Simulation summary

- C14H21NO3Si (P-1): r2SCAN+rVV10 shifted to the HSE06 gap photon energy hν at the 1 per micron onset of direct absorption 3.44 eV, calculated absorption onset relative to the band gap 0.12 eV, photon energy hν at the 10 per micron onset of direct absorption 3.72 eV, direct absorption coefficient at 589 nm 0.00 per μm, ideal solar cell efficiency η (thickness L = 0.5 μm, direct absorption) 1.5 %